Simulation summary

Co1 Hf1 S3 in C2/m, monoclinic
functional: r2SCAN+rVV10
cell volume per atom: 20.5 Å³ per atom

As2 Po1 Te2 in R-3m, rhombohedral, (01-15) slab
functional: r2SCAN+D4
remark: perhaps lowered by a distortion
surface energy γ: 0.26 J/m²